Calculated properties

Task: estimate the r2SCAN result for TiMoSn4 in I4/mcm.
Answer: interband ε2 (0.5 eV) 28, interband ε2 (0.75 eV) 40, interband ε2 (1 eV) 45, interband ε2 (1.25 eV) 35, interband ε2 (1.5 eV) 26 and interband ε2 (2 eV) 21

Task: estimate the r2SCAN result for Sc3SeS2 in Immm.
Answer: interband ε2 (0.5 eV) 75, interband ε2 (0.75 eV) 25, interband ε2 (1 eV) 9.2, interband ε2 (1.25 eV) 5.3, interband ε2 (1.5 eV) 3.5 and interband ε2 (2 eV) 2.5